Simulation summary

r2SCAN predicts that YScMg6 (P4/mmm) has a logarithmic volume derivative of the magnetic moment of 0.89 and a bulk modulus under hydrostatic loading of 43.2 GPa.
r2SCAN gives La2Al2Ge (lanthanum aluminum germanide) (Cmcm, no. 63) a logarithmic volume derivative of the magnetic moment of -0.12 and a bulk modulus under hydrostatic loading of 66.7 GPa.
r2SCAN gives Sc3Au4 (I4/mmm) a logarithmic volume derivative of the magnetic moment of -0.43 and a bulk modulus under hydrostatic loading of 108 GPa.
r2SCAN gives MgCrFe2B4 (Pmmm) a logarithmic volume derivative of the magnetic moment of 1.90 and a bulk modulus under hydrostatic loading of 162 GPa.
r2SCAN gives Hf2FeCo2IrAl2 (P-4m2, no. 115) a logarithmic volume derivative of the magnetic moment of 3.34 and a bulk modulus under hydrostatic loading of 170 GPa.
r2SCAN gives CrMo2S4 (chromium molybdenum sulfide) (C2/c, no. 15) a logarithmic volume derivative of the magnetic moment of 0.85 and a bulk modulus under hydrostatic loading of 92.6 GPa.
r2SCAN gives Sr3TaO6 (P21/c) a logarithmic volume derivative of the magnetic moment of 0.21 and a bulk modulus under hydrostatic loading of 106 GPa.
r2SCAN gives Sc5Se4 (scandium selenide) (I4/m, no. 87) a logarithmic volume derivative of the magnetic moment of 4.22 and a bulk modulus under hydrostatic loading of 62.7 GPa.
r2SCAN gives V6CoAs (Pm-3) a logarithmic volume derivative of the magnetic moment of 1.75 and a bulk modulus under hydrostatic loading of 204 GPa.
r2SCAN predicts that the Rh-Pt-Ga compound RhPt6Ga (Fmmm, no. 69) has a logarithmic volume derivative of the magnetic moment of 18.1 and a bulk modulus under hydrostatic loading of 250 GPa.
r2SCAN predicts that Ni2Rh5Pt (I4/mmm) has a logarithmic volume derivative of the magnetic moment of 1.32 and a bulk modulus under hydrostatic loading of 252 GPa.
r2SCAN gives Ca2PtScO6 (P21/c) a logarithmic volume derivative of the magnetic moment of 0.11 and a bulk modulus under hydrostatic loading of 168 GPa.